## TiMoMn4 in F-43m, neutral Mn-on-Ti antisite, 24-atom cell
HISS results
density of electronic states g(E) within roughly 0.4 eV on either side of the Fermi level: 0.411 states/eV per atom
spin polarization near the Fermi level: 12.44 %
M_tot per cell: 45.34 Bohr magnetons
maximum site-projected spin moment: 3.901 Bohr magnetons

## tetragonal Y5CuTe4 (110) in I4/m, 13.4-Å-thick slab
DFT-PBEsol results
theoretical energy band gap: 0.0 eV

## Cs2CaSe2 in C2/c, P substituting for Se, 1 in 12
hybrid DFT (HSE06) results
remark: doubtful: two programs disagree under PBEsol
maximum site-projected spin moment: 0.597 Bohr magnetons

## monoclinic ordered PbS0.5Te0.5 (001) in C2/m, 21.5-Å-thick slab
DFT (r2SCAN) results
theoretical energy band gap: 0.7 eV

## triclinic ordered PtI0.75Br2.25 in P1
PET-OMat-S+D3(BJ) (machine-learned potential) results
compression modulus: 24 GPa

## tetragonal CoNi3Cu2 (110) in P4mm, 3.5-Å-thick slab
DFT (LDA) results
remark: doubtful
spin polarization near the Fermi level: -71.69 %

## rock-salt TmAs in Fm-3m
BEEF-vdW results
net spin moment: 0.8 Bohr magnetons per atom

## monoclinic Ni3Ge4 in C2/m
DFT (r2SCAN) results
formation energy per atom: -0.2 eV atom⁻¹

## InBi in I4/m, (100) surface, 12.0 Å film
DFT-PBEsol results
electron work function: 4.0 eV

## orthorhombic ScFe2GeC in Cmcm
hybrid DFT (HSE06) results
remark: doubtful
formation energy per atom: -0.2 eV atom⁻¹

## tetragonal CaPd2In7 in I4/mmm, neutral Ca antisite on the Pd site, relative to the pure elements, supercell of 30 atoms
hybrid DFT (HSE06) results
remark: doubtful: it includes the strain energy of another functional's geometry
E_form: 2.9 eV

## Ti5C4N in Immm
DFT (r2SCAN) results
lattice parameter a: 3.052 angstrom
b: 4.307 angstrom
lattice parameter c: 15.26 angstrom
density: 4.990 g/cm^3
average nearest-neighbor distance: 2.144 angstrom
mean Ti–neighbor distance (6 nearest neighbors): 2.157 angstrom

## cubic FeRhPdZn in F-43m
DFT (r2SCAN) results
theoretical energy band gap: 0.0 eV

## 4Hb-TaS2 in P63/mmc
DFT (r2SCAN) results
density of electronic states g(E) within roughly 0.4 eV on either side of the Fermi level: 0.507 states/eV per atom

## monoclinic Sn3O4 in P21/c, Ta incorporated on the Sn sublattice (3-fold site), substitution level 1/12
optB86b-vdW results
remark: doubtful: it includes the strain energy of another functional's geometry
energy of substitution: 0.8 eV

## rhombohedral Al4Zr2C5 in R-3m, N incorporated on the C sublattice (next to 5 Al), substitution level 1/15
DFT (LDA) results
remark: doubtful: it includes the strain energy of another functional's geometry
energy of substitution: -4.3 eV

## orthorhombic Au3Sb2 (010) in Pbam, 16.8-Å-thick slab
r2SCAN+SOC results
remark: doubtful
density of electronic states g(E) within roughly 0.2 eV on either side of the Fermi level: 0.385 states/eV per atom

## Cu2CdGeSe2Te2 in Fmm2, Bi substituting for Te, 1 in 8
hybrid DFT (HSE06) results
remark: doubtful: a missing or small moment may come from starting with too little spin, or none
energy of substitution: 1.6 eV

## Fe6Ga2B in P-62m
HISS results
net spin moment: 1.8 Bohr magnetons per atom

## triclinic Pb3Cd4S5Se2 in P1, Sn incorporated on the Pb sublattice (site 3 of 3), substitution level 1/6
DFT-PBEsol results
lattice parameter a: 3.998 angstrom
b: 6.938 angstrom
lattice parameter c: 12.03 angstrom
average bond length at the dopant site (6 nearest neighbors): 2.890 angstrom
relative change in mean atomic volume: -0.529 %

## tetragonal Pu2BiSb in P4/mmm
DFT-PBEsol results
cell volume per atom: 30 A^3/atom

## orthorhombic PtAgF4 in Fmmm, Rh incorporated on the Pt sublattice, substitution level 1/4
hybrid DFT (HSE06) results
remark: doubtful: it relaxed to a cell whose proportions differ from the given one's by over 8%
energy of substitution: -3.2 eV

## orthorhombic YCo2AlC in Cmcm, Hf incorporated on the Y sublattice, substitution level 1/6
hybrid DFT (HSE06) results
remark: doubtful: it includes the strain energy of another functional's geometry
energy of substitution: 0.1 eV

## rhombohedral CaSn2Bi2 in R-3m
DFT (r2SCAN) results
cell volume per atom: 33 A^3/atom

## tetragonal PdAuSn (110) in I4mm, 12.5-Å-thick slab
hybrid DFT (HSE06) results
theoretical energy band gap: 0.0 eV

## trigonal MnS2O6F2 in P-3, sheet, layer number N = 1
r2SCAN+rVV10 results
net spin moment: 0.5 Bohr magnetons per atom

## tetragonal AgZn2BO4 (100) in I-42m, 11.8-Å-thick slab
HLE17 results
theoretical lowest direct bandgap: 1.587 eV

## tetragonal Ca2Cu4Si3P in P4mm, neutral Cu vacancy (next to 2 P and 2 Si), supercell size: 30 atoms
HSE12s results
density of electronic states g(E) within roughly 0.4 eV on either side of the Fermi level: 0.225 states/eV per atom

## orthorhombic ZnSnPSb in I212121, C incorporated on the P sublattice, substitution level 1/8
MACE-MPA-0 (machine-learned potential) results
energy of substitution: 2.8 eV

## L12 PtNi3 in Pm-3m, Li incorporated on the Ni sublattice, substitution level 1/24
DFT-PBEsol results
energy of substitution: -0.4 eV

## Ag2Cu3Al2 in R3m, neutral Al vacancy (next to 6 Al and 6 Cu), 28-atom cell
DFT (r2SCAN) results
density of electronic states g(E) within roughly 0.4 eV on either side of the Fermi level: 0.295 states/eV per atom

## triclinic Pt5Se7STe2 in P1, dopant pair: middle
r2SCAN+D3(BJ) results
density of electronic states g(E) within roughly 0.4 eV on either side of the Fermi level: 0.245 states/eV per atom
E(pair) − E(isolated defects): 0.033 eV